DFT results

PET-MAD-S 1.6 (machine-learned potential) gives Ta$_{2}$Cl in C2/m, #12 an atomic volume of 17.2 Å³ per atom.
GFN1-xTB (tight binding) gives WMo$_{3}$S$_{8}$ in Imm2, #44 (-1.5% biaxial strain in the (010) plane) (remark: doubtful: it relaxed to a cell whose proportions differ from the given one's by over 8%) an atomic volume of 17.1 Å³ per atom.